Formula & Space group & Functional & Mixing energy relative to LaPtGe$_{2}$ and LaAuGe$_{2}$ in the Cmcm structure [meV/atom] \\
\hline
AuPtLa$_{2}$Ge$_{4}$ & P$\bar{1}$, no. 2 & DFT (r2SCAN) & -4.796 \\